First-principles data

Compound & Space group & Functional & Result \\
\hline
OsSnS & Pmn21 & DFT-r2SCAN & cell volume per atom 18.2 Å³/atom \\
monoclinic aluminum niobate & - & DFT-r2SCAN & high-frequency dielectric constant 3.90; minimum optical vibrational frequency 125 1/cm; highest phonon frequency at Γ with the non-analytical term correction 1041 1/cm; total width Δω of the hyperbolic spectral ranges 603 1/cm; lowest polar phonon frequency 222 1/cm \\
ZnMnCa2Sb2F2 & R3m & DFT-HSE06 & calculated min. direct gap 1.21 eV \\
Ru2PmCP & Cmcm & DFT-r2SCAN & cell volume per atom 15.0 Å³/atom \\